Computed values

| Crystal | Space group | Case | Theory | Remark | Result |
|---|---|---|---|---|---|
| Pt3Zn2Ga | No. 47 | - | optB86b-vdW | - | density 15.02 g/cc; density of states at the Fermi energy 0.221 per eV per atom |
| MnTi3Cl8 | No. 164 | temperature: 300 | r2SCAN+U+rVV10 | without scattering by spins | lattice thermal conductivity along the most conductive direction at 300 K (BTE, r2SCAN+U) 8.74 W/(m K); orientation-averaged κph at 300 K with all elements monoisotopic (Boltzmann transport, r2SCAN with a Hubbard U correction) 6.24 W/(m K); κL along a at 300 K (BTE, r2SCAN+U) 8.74 W/(m K); κ_lat,b (300 K, BTE, r²SCAN+U) 8.74 W/(m K); κL along c at 300 K (r2SCAN+U, phonon BTE) 0.93 W/(m K) |